Calculations on a (100) film of CaMgGa2Al (about 11 Å thick) with HSE06 yield a calculated energy band gap of 0.00 eV.
With LDA, we obtain for Hf3UN4 (Pm-3m) a calculated energy band gap of 0.00 eV.